DFT results

Formula & Case & Method & Remark & Result \\
\hline
unsupported 7-cation-layer slab model of the (0001) surface of α-Al$_2$O$_3$ (corundum, R-3c) & indexed on a 4.8 × 4.8 × 13.0 Å cell, 2×2 cell, bare, doped with 2 N for O and 1 O vacancy per 78 Å² cell, dopants in the middle layers & r2SCAN+rVV10 & not checked against measurements & mean count of cations coordinating N 4; average length of the bonds formed by nitrogen 1.875 Å; avg. N partial charge (Bader) -2.33 e; shortest distance from O vacancy to N 2.31 Å; N–N NN distance 5.10 Å; average change in bond vectors far from the dopants 0.01 Å \\
a free-standing (001) film of 6 cation layers cut from antipolar orthorhombic (Pbca) ZrO2 & indexed on a 10.1 × 5.3 × 5.1 Å cell, bare, doped with 2 N for O and 1 O vacancy per 53 Å² cell, dopants in the middle layers & r2SCAN+rVV10 & not checked against measurements; the doped film is only metastable & mean count of cations coordinating N 4; average length of the bonds formed by nitrogen 2.155 Å; avg. N partial charge (Bader) -1.68 e; N–N NN distance 4.79 Å; distance from the O vacancy to the nearest N atom 4.04 Å; average change in bond vectors far from the dopants 0.15 Å \\